DFT results

1. bare Ru(0001) as against amorphous HfO$_2$ with 6.7 × 10¹⁴ OH/cm², initial uptake of tetrakis(dimethylamido)hafnium after the inhibitor benzaldehyde (100 Pa; a full layer wherever it stays), 10 Pa precursor partial pressure: transition-state theory on r2SCAN+rVV10 (no better than guessing on published processes) (remark: this method missed its lab check on sticking probabilities; first steps on ideal surfaces, not a film's selectivity; one patch of a glass that a learned potential made; this approach missed its lab check on selectivity; uptake on Ru(0001) may be too high) log10 of the ratio of the uptake rate on Ru(0001) to that on HfO$_2$ at 150 °C -3.0, log10 of the ratio of the uptake rate on Ru(0001) to that on HfO$_2$ at 250 °C -4.4, log10 of the ratio of the uptake rate on Ru(0001) to that on HfO$_2$ at 350 °C -5.4